First-principles data

According to RPBE//rev-vdW-DF2, the dissociation of adsorbed (CH$_{3}$)$_{3}$CNH$_{2}$ into adsorbed (CH$_{3}$)$_{3}$CNH and H on (CH$_{3}$)$_{3}$CN-precovered Mo(110) (2.9 (CH$_{3}$)$_{3}$CN per nm²) (slab area 1.75 × 10⁻¹⁴ cm² per cell) (remark: the reactant is unbound in this method, so this means little) has an activation energy (E$_{a}$) relative to the adsorbed reactant state of 1.04 eV.
At the HISS level, B on Si's site with added H near the interface of nitrided SiO2 on 4H-SiC(11-20) (1.9 Å deep in the 4H-SiC, measured from interface 1) (remark: one site in one model; not checked against measurements) shows an energy gain on capture of a free H atom (positive if bound) without change of the charge state +1 of 3.73 eV, an energy gain on capture of a free H atom (positive if bound) without change of the charge state 0 of 4.10 eV, an energy gain on capture of a free H atom (positive if bound) without change of the charge state -1 of 1.08 eV, a H binding energy E$_{b}$ (vs. free atom, positive = bound, E$_{F}$ at the 4H-SiC VBM) of 3.73 eV, a H binding energy E$_{b}$ (free-atom reference, positive if bound, E$_{F}$ at 4H-SiC midgap) of 3.34 eV and a binding energy with respect to free atomic hydrogen for a Fermi level at the 4H-SiC conduction-band edge (positive means favourable) of 1.51 eV.
At the RPBE on r2SCAN geometries level, Os diffusing by the vacancy mechanism in NiAl in Pm$\bar{3}$m, No. 221 (initial Os substitution on the Al sublattice with an Al vacancy, most stable pair places Os on a Ni site, chemical-potential bounds set by the pure elements or zero vacancy formation energy, no other compounds considered) (remark: the same calculation in r2SCAN missed its lab check; a lower, disordered structure isn't counted; an upper bound; diffusion in real samples may be far faster) shows a Q with thermal equilibrium vacancies (Ni-rich limit) of 2.36 eV and a Q with thermal equilibrium vacancies (Al-rich limit) of 3.40 eV.
According to RPBE//r2SCAN+rVV10, the reaction O-H* + TiCl4 → O-TiCl3* + HCl (first ligand exchange) on a-HfO$_{2}$ surface with an areal OH density of 6.7 × 10¹⁴ cm⁻² (simulation box cross-sectional area: 1.19 nm2) (remark: r2SCAN+rVV10 missed its lab check on barriers; a higher saddle may lie on the way; a lower path may exist; no saddle was found; one patch of a glass that a learned potential made) has an E$_{act}$ (adsorbed reactants → TS) of 0.10 eV.
According to RPBE, W diffusion along the coincidence interface of Ru(0001) with Al-terminated α-Al2O3(0001) (3:1 supercell match, relative rotation 30°, with the strain (-1.6% and -1.6%) applied to Al$_{2}$O$_{3}$) (remark: the same calculation in r2SCAN missed its lab check; an idealized interface; not relaxed in its magnetic state; the cell's two interfaces act on each other across the thin layer) has an activation energy Q for diffusion parallel to [2$\bar{1}$$\bar{1}$0], incl. any defect formation of 3.02 eV and an activation energy Q for diffusion parallel to [01$\bar{1}$0], incl. any defect formation of 3.02 eV.
According to optB88-vdW//rev-vdW-DF2, CH$_{3}$CH* dissociation to CH$_{2}$CH* + H* on the HfN(100) surface exposing both Hf and N (remark: the same calculation in rev-vdW-DF2 missed its lab check) has an activation energy (E$_{a}$) relative to the adsorbed reactant state of 0.56 eV.
According to r2SCAN on HSE06 geometries, an oxygen divacancy in zircon (ZrSiO$_{4}$) (charge -1, spin 1/2, about C2 symmetry, nucleus: O with 1 Si at 1.61 Å and 2 Zr at 2.21 to 2.24 Å, 2.24 Å from the atom with the most spin, mean of 2 alike) (remark: this charge is never the stable one) has a local spin population from Voronoi analysis of 0.030 electrons.
According to r2SCAN+rVV10//rev-vdW-DF2, an adlayer of CN on Ir(100) (1.19 nm² cell) has a Ē_f per adsorbate (θ = 10.1 nm⁻², zero of energy: CH$_{4}$(g), NH$_{3}$(g), H$_{2}$(g)) of 2.64 eV, a Ē_f per adsorbate (θ = 11.8 nm⁻², zero of energy: CH$_{4}$(g), NH$_{3}$(g), H$_{2}$(g)) of 2.97 eV and a Ē_f per adsorbate (θ = 13.4 nm⁻², zero of energy: CH$_{4}$(g), NH$_{3}$(g), H$_{2}$(g)) of 3.24 eV.
According to DD-PBE0 on HSE06 geometries, Ga at the Mg position adjacent to Ga at the Mg position in MgO in Fm$\bar{3}$m, No. 225 (-1 charge state, S = 1/2, approximate C2h symmetry) (remark: this charge is never the stable one) has a N↑ − N↓ summed over all Ga atoms of 0.52 electrons, a N↑ − N↓ summed over all Mg atoms of 0.02 electrons and a N↑ − N↓ summed over all O atoms of 0.46 electrons.
According to RPBE on rescaled r2SCAN geometries, a freestanding 0.36-nm-thick (110)-oriented thin film of Al$_{2}$Sc in Fd$\bar{3}$m, No. 227 (3 atomic layers, symmetric Al termination) has a Fermi-level DOS per atom of 0.870 states/(eV atom).
According to r²SCAN, B on Si's site next to Ga on Si's site in 4H-SiC in P63mc (in its lowest form at each charge) (remark: the pair may not be bound; not checked against measurements) has a lowest principal value of the force dipole tensor at defect charge q = -2, Fermi level at the top of the valence band (positive when it dilates the crystal) of -5.7 eV, a middle eigenvalue of the elastic dipole tensor, charge state -2, E$_{F}$ at the valence band maximum (positive for lattice expansion) of -4.6 eV and a largest elastic dipole eigenvalue at charge -2, Fermi energy at the valence-band maximum (positive if the lattice expands) of 3.4 eV.
At the RPBE level, Si diffusion along the Σ5 (310)[001] symmetric tilt grain boundary in fcc Rh (remark: the same calculation in r2SCAN missed its lab check) shows a segregation energy relative to the most stable site in bulk Rh (negative = favourable) of -0.67 eV.
According to r²SCAN, Al on Si's site at the 90° Shockley partial in Si in Fd-3m (Burgers vector 1/6⟨112⟩, line along ⟨110⟩, glide plane (111), core structure: glide set, with the single-period reconstruction, one defect per 15.4 Å of line) (remark: this method missed its lab check) has a dislocation binding energy of the defect with charge -1, positive if attractive of 0.47 eV.
At the DD-PBE0 on HSE06 geometries level, Y at the Hf position adjacent to F at the O position in HfZrO$_{4}$ in Pc, No. 7 (polar orthorhombic phase, Hf and Zr in alternate (001) planes, charge +1, spin 1/2, on the O site with 2 Hf and 1 Zr at a mean 2.11 Å, about C1 symmetry, nucleus: Hf with 7 O at 2.00 to 2.25 Å, 3.13 Å from the atom with the most spin) (remark: a lower, rearranged state exists; the isotropic part lacks core polarization) shows an isotropic component of the ¹⁷⁷Hf hyperfine tensor of -5.72 MHz and a ¹⁷⁷Hf dipolar HFC A$_{dip}$ (A∥ = A$_{iso}$ + 2A_dip) of 0.19 MHz.
At the r²SCAN level, Li/Sc co-substituted ZnO in the layered hexagonal phase, kept flat, with cation-site fractions of 4.17% and 4.17%, respectively (fully relaxed, single Zn$_{44}$Li$_{2}$Sc$_{2}$O$_{48}$ SQS) (remark: not checked against measurements) shows an a-axis lattice parameter of 3.424 Å and a unit-cell edge c of 4.467 Å.
At the HSE06 level, (CF)_S in free-standing monolayer 2H-WS$_{2}$ (remark: a lower bound, as the guest's own compounds aren't counted; not checked against measurements) shows a ΔH$_{f}$ of the neutral defect, W-rich, C referenced to graphite and F to F$_{2}$ gas of -0.46 eV and a ΔH$_{f}$ of the neutral defect, S-rich, C referenced to graphite and F to F$_{2}$ gas of 0.91 eV.